Calculated properties

Si on Al's site near the interface of amorphous Al2O3 on amorphous SiO2, 1.0 Å into the amorphous Al2O3 from interface 2, at a site bonded to 4 O / HSE (remark: one site in one model; one charge is only metastable; the glass itself may hold the carrier; this method missed its lab check) / ε(+1/0) − E_VBM, a-Al₂O₃: 5.83 eV / trap depth below the conduction band of amorphous Al₂O₃, +1/0 transition: -0.40 eV / ε(+1/0) − E_VBM, a-SiO₂: 6.32 eV / trap depth below the conduction band of amorphous SiO₂, +1/0 transition: 1.16 eV / ε(+1/-1) − E_VBM, a-Al₂O₃: 5.47 eV / trap depth below the conduction band of amorphous Al₂O₃, +1/-1 transition: -0.04 eV